First-principles data

With r²SCAN on HSE06 geometries, we obtain for the Sc-vacancy pair (ScAl–VN) in wurtzite aluminum nitride (charge +2, spin 1/2, about Cs symmetry, nucleus: Al with 3 N at 1.82 to 1.84 Å, 3.43 Å from the atom with the most spin) (remark: the isotropic part lacks core polarization) an isotropic hyperfine parameter a for ²⁷Al of -6.48 MHz and a ²⁷Al anisotropic hyperfine constant b (A∥ = a + 2b) of 1.69 MHz. Calculations on the O-S pair (OP–SP) in zinc blende indium phosphide (charge +1, spin 1/2, about Cs symmetry, nucleus: P with 4 In at 2.55 to 2.58 Å, 2.58 Å from the atom with the most spin, mean of 2 alike) with r²SCAN on HSE06 geometries (remark: this charge is never the stable one) yield a spin-up minus spin-down electron count in the atom's Voronoi cell of 0.050 electrons. With B3LYP-D4/C-PCM with no outer waters, we obtain for the [Bi(C2H7NO)(OH)(H2O)3]2+ cation in aqueous media (pentagonal pyramidal, singlet, ligand bound by 1 alcohol OH and 1 amine N, protonated at coordinated alcohol O; ligand, in any protonation state: ethanolamine) a length of the O–H bond to the most positive H atom of 0.973 Å, a ZPVE of 487.5 kJ mol⁻¹ and a number of atoms directly bonded to the bismuth atom of 6. Calculations on Os migration by the vacancy mechanism in RhAl (Pm-3m) (starting from Os on Al's site and a vacancy of Al, whose lowest pair has Os moved to Rh's site, rich limits set by the pure elements or spontaneous vacancies, ignoring other compounds) with PBEsol on r²SCAN geometries (remark: the same calculation in r2SCAN missed its lab check; an upper bound; diffusion in real samples may be far faster) yield a diffusion activation energy at the equilibrium vacancy concentration under Rh-rich conditions of 1.93 eV and a diffusion activation energy at the equilibrium vacancy concentration under Al-rich conditions of 3.86 eV. Calculations on an In atom (with a share of the trapped electrons; neighbours O at 2.10, 2.17, 2.25 and 2.38 Å; nearest metal In at 2.81 Å; 2.42 Å from the defect) at an O vacancy holding one H (charge -1; as H on metal; the missing O was bonded to 1 In, 1 Ga and 2 Zn; nearest metals Ga at 1.9 Å, Zn at 2.1 Å, In at 2.4 Å, Zn at 2.6 Å and In at 3.3 Å) in amorphous In-Ga-Zn-O (In:Ga:Zn = 1:1:4) with LAK ΔSCF on r²SCAN geometries (remark: not checked against measurements; a learned potential made the glass; it may ionize in a larger cell; metals trap two of the electrons, and in HSE06 such forms are almost never as stable as charge +1; without the cell's charged background, about 0.2 eV higher per unit of positive charge) yield an In 3d BE shift vs. mean In BE of the defect-free film of -0.83 eV. Calculations on the band of the antisymmetric C-H stretch of CH3 bonded to C (6 modes per cell) at the reacting site after the step Si-H* + Hf(NEtMe)4 → Si-Hf(NEtMe)3* + HNEtMe on H-terminated Si0.5Ge0.5(100)-(2×1) (one H per dimer atom) (1.2 nm² supercell) with rev-vdW-DF2 (remark: not checked against measurements; one random arrangement of the alloy; the product may have lower forms) yield an integrated IR absorption intensity per cell, polarised along the surface normal of 31 km/mol. With TASK on r²SCAN geometries, we obtain for 4H-SiC (P63mc) with Cd on 6.25% of the Si sites (3.0×10²¹ cm⁻³) (periodic array of neutral dopants, site beside 4 C (hexagonal), at the undoped r2SCAN lattice, site symmetry 3m, no spin-orbit coupling) (remark: not checked against measurements; another form is close in energy, and other methods may prefer it; one dopant per cell can't show mixed charge states) a no. of free carriers per dopant (host conduction or valence band) of 0.00. Calculations on interstitial H near the interface of Al2SiO5 on GaN(0001) (2.5 Å into the amorphous Al2SiO5 from interface 1, the Ga face, (0001), of GaN against Al2SiO5, bonded to 1 O at charge +1, bonded to 1 Al + 1 Si at charge -1) with TASK (remark: one site in one model; includes a wider rearrangement of the stack; the same calculation in HSE06 missed its lab check) yield a defect transition level (+1/-1) above EV of GaN of 2.74 eV. Calculations on acac loss from adsorbed Ru(acac)2(CO)2, giving Ru(acac)(CO)2* and acac*, over Ru(10-15) at a precoverage of 5.9 O atoms per nm² (1.69 nm² cell, acac: acetylacetonate) with RPBE//rev-vdW-DF2 (remark: the layer rearranges into a higher form than its reference, and a lower one may exist; the search may have missed a lower arrangement of the layer; DFT didn't follow the whole path; the reactant is unbound in this method, so this means little) yield an ETS − EIS, with the adsorbed reactant as initial state of 1.04 eV. With HSE06, we obtain for the Al-Al pair (AlB–AlB) in h-boron nitride (at the measured lattice, charge +1, spin 1/2, about C2 symmetry, nucleus: N with 2 B at 1.42 to 1.43 Å and 1 Al at 1.77 Å, 2.63 Å from the atom with the most spin, mean of 2 alike) a p-projected spin magnetization within the atom's PAW sphere of 0.063 electrons. Calculations on titanium-doped germanium (Fd-3m) with a substitutional dopant concentration of 6.8×10²⁰ cm⁻³ (1.56 at.%) (periodic charge-neutral doping, pristine r2SCAN lattice constants, SOC not included, using the L-valley conduction band edge) with HSE06 on r²SCAN geometries (remark: not checked against measurements; other states lie between the host-like edges) yield a theoretical bandgap from the top of the filled bands to the bottom of the empty bands in the doped cell, on the sampled k-mesh of 0.862 eV. With r²SCAN on HSE06 geometries, we obtain for a W atom occupying a Ga lattice site (WGa) in β-gallium(III) oxide (charge +1, spin 1, on the Ga site with 6 O at a mean 2.00 Å, about C1 symmetry, nucleus: Ga with 6 O at 1.92 to 2.08 Å, 3.1 Å from the atom with the most spin) (remark: the isotropic part lacks core polarization; in a test radical the isotropic part was over 25% off the all-electron value) a gallium-69 contact hyperfine constant of 136 MHz and a ⁶⁹Ga anisotropic hyperfine parameter b (A∥ = a + 2b) of 1.74 MHz.